Co2B (I4/mcm) (-0.8% biaxial strain in the (001) plane) was studied in PBEsol+DMFT, where its largest long-lived d-shell local moment in the paramagnetic state equals 0.445 μB, its instantaneous d-shell moment (maximum over sites) equals 1.489 μB and its QP mass enhancement equals 1.753.

SrPtSO6 (P312) was studied in BEEF-vdW, where its second-order elastic constant C13 equals 54.45 GPa, its second-order elastic constant C33 equals 131.9 GPa, its second-order elastic constant C44 equals 40.96 GPa, its ν_H equals 0.300, its longitudinal sound velocity v_l (polycrystalline) equals 5.514 km/s and its transverse sound velocity v_t of the polycrystalline aggregate equals 2.945 km/s.

Within LDA, Mg2Ni3In (R-3m) is found to have a cell volume per atom of 14.4 Å³ per atom.

YIr (P63/mmc) was studied in PBEsol, where its volumetric mass density equals 10.48 g/cm3, its average nearest-neighbor distance ⟨d_NN⟩ equals 2.748 Å, its lattice parameter a equals 4.430 Å, its unit cell dimension c equals 5.243 Å and its avg. NN distance at the Y site (6 neighbors) equals 2.874 Å.

Hf2TiSe6 (R-3) (-3% biaxial strain in the (0001) plane) was studied in r²SCAN+rVV10, where its D(E) averaged from about 0.2 eV below to about 0.2 eV above E_F equals 0.092 states/eV per atom.

SrGaP (P4/nmm) (on the lattice of SrSnP) was studied in r²SCAN (remark: without LO-TO splitting), where its top zone-centre optical mode equals 376 1/cm.

LiCuGa2Se2S2 (C2) (+1.2% biaxial strain in the (010) plane) was studied in PBEsol, where its calculated bandgap equals 1.23 eV.

Hf2NiSi2 (Immm) (on the lattice of Hf2PdSi2) was studied in r²SCAN, where its average nearest-neighbor distance ⟨d_NN⟩ equals 2.543 Å and its avg. NN distance at the Ni site (4 neighbors) equals 2.377 Å.

Within PBEsol, Ta3CuAl2 (P2/m) is found to have a cell volume per atom of 15.7 Å³ per atom.

HfZr2Cu (P4/mmm) (+0.8% biaxial strain in the (001) plane) was studied in PBEsol, where its calculated bandgap equals 0.00 eV.

SrZrF6 (Fm-3m) was studied in r²SCAN (remark: without LO-TO splitting), where its top zone-centre optical mode equals 621 1/cm.

Zr3S4Te2 (P-3m1) (-0.5% biaxial strain in the (0001) plane) was studied in rVV10, where its lowest optical phonon frequency at Γ (imaginary shown as negative) equals 19.23 1/cm.

IrRu3 (Pmmm) was studied in r²SCAN, where its cell volume per atom equals 13.7 Å³ per atom.

CuAgGeS2Te (Cm) (+3% biaxial strain in the (010) plane) was studied in r²SCAN, where its calculated lowest direct bandgap equals 0.384 eV.

K2Li2SeTe (P4mm) was studied in PET-OMAD-S (machine-learned potential), where its bulk modulus B equals 22 GPa.

Bi4SOSe2Cl4 (Cm) (+4.5% uniaxial strain along [001]) was studied in PET-OMat-S+D3(BJ) (machine-learned potential), where its cell volume per atom equals 26.6 Å³ per atom.

GeSi2 (I-4m2) (-3% biaxial strain in the (001) plane, other dimensions held) was studied in M11, where its calculated bandgap equals 4.58 eV.

Zr2Pt2GeSn (R3m) was studied in SevenNet-0 (machine-learned potential) (remark: without LO-TO splitting), where its top zone-centre optical mode equals 177 1/cm.

Within r²SCAN, NbIrTiAl (F-43m) (remark: not the ground state) is found to have a lowest optical phonon frequency at Γ (imaginary shown as negative) of 166.2 1/cm.

Within BEEF-vdW, Ti3S2Se4 (P3m1) (+0.5% biaxial strain in the (0001) plane) is found to have a cell volume per atom of 23.2 Å³ per atom.

B4 ZnO (+2% uniaxial strain along [11-20]) was studied in r²SCAN, where its lattice parameter a equals 3.229 Å, its unit cell dimension c equals 5.182 Å, its volumetric mass density equals 5.695 g/cm3, its average nearest-neighbor distance ⟨d_NN⟩ equals 1.974 Å, its min. Zn–1NN distance equals 1.974 Å and its maximum first-shell Zn–neighbour separation r_max equals 1.982 Å. Experimentally, unstrained ZnO (hexagonal (6mm), P63mc) has a density of 5.68 g/cm³ (single crystal). Experimentally, unstrained ZnO (wurtzite, P63mc) has a = 3.25 Å (bulk).

GaAlP2 (Pmm2) was studied in r²SCAN, where its cell volume per atom equals 20.4 Å³ per atom.

Within PBEsol, BaSr3Cl4Br4 (I4mm) is found to have a m_e* of 0.39 mₑ.

Within r²SCAN, MgAs2 (I4122) (+1.8% shear strain between [110] and [001]) is found to have an average nearest-neighbor distance ⟨d_NN⟩ of 2.526 Å, a min. Mg–1NN distance of 2.655 Å and a maximum first-shell Mg–neighbour separation r_max of 2.678 Å.